DFT results

Formula; System; Theory; Remark; Result
intermediate in the aqueous cleavage of the Si-O bond of Si(OH)3-OH by water; "no further explicit waters, etchant at 1 mol/L, associative path; at this point: adduct"; B3LYP-D4/C-PCM; -; Si-O bond distance (bond to the leaving group) 1.720 Å
SnS-type monolayer of PbSnTe2 (Sn and Te above, Pb and Te below); polar input structure, geometry optimized; r²SCAN+rVV10; not checked against measurements; "minimum Pb–Te distance for 5-fold coordinated Pb 2.98 Å; longest Pb–Te bond distance at the 5-coordinate Pb site 3.31 Å; minimum Sn–Te distance for 5-fold coordinated Sn 2.92 Å; longest Sn–Te bond distance at the 5-coordinate Sn site 3.41 Å"